Q: What does DFT (r2SCAN) give for La$_{3}$Y$_{4}$Pd$_{2}$Ag$_{3}$ (P4/mmm) (no spin)?
A: The volume is 26 Å³/atom.

Q: What does DFT (PBEsol) give for Sr$_{2}$LaN$_{2}$ (R$\bar{3}$m)?
A: The formation enthalpy is -0.9 eV/atom.

Task: estimate the DFT (PBEsol) result for Zr$_{3}$B$_{2}$N$_{2}$ (R$\bar{3}$m).
Answer: intrinsic resistivity at 300 K 12 micro-ohm cm

Task: estimate the DFT (r2SCAN) result for LiCu$_{3}$Te$_{2}$ (I$\bar{4}$2d).
Answer: volume 20 Å³/atom